Calculated properties

PtSSe, 2D sheet; DFT-PBE; mean distance to the closest neighbouring atom 2.456 angstrom; thickness between the outermost atoms 2.546 angstrom; cell length a 3.659 angstrom; average of the 6 shortest interatomic distances from the Pt site 2.467 angstrom